DFT results

DFT (PBE) run on TaSi₂ (tantalum disilicide) (space group I4/mmm, #139) finished: cell parameter a = 3.284 Å, lattice constant c = 8.214 Å, D_calc = 8.891 g/cm3, ⟨dNN⟩ = 2.688 Å, closest atom–atom distance = 2.681 Å [lab value: TaSi2 (P6222): density = 9.14 g/cm³ (given as specific gravity)]
DFT (PBEsol) run on zincblende Si₀.₅Ge₀.₅, bismuth substitutional on silicon (Bi(Si)), 12.5% Bi finished: cell parameter a = 5.656 Å, mean dopant–neighbour distance over the 4 closest atoms = 2.680 Å, ΔV_atom/V_atom = 5.476 %
DFT (PBEsol) run on ordered Si₀.₅Ge₀.₃₇₅Sn₀.₁₂₅ (space group P3m1, #156), antimony substitutional on tin (Sb(Sn)), 1 in 4 finished: cell parameter a = 3.994 Å, lattice constant c = 13.10 Å, mean dopant–neighbour distance over the 4 closest atoms = 2.580 Å, ΔV_atom/V_atom = 0.025 %
r2SCAN meta-GGA run on ordered InSb₀.₂₅P₀.₇₅ (space group P-43m, #215) finished: cell parameter a = 6.067 Å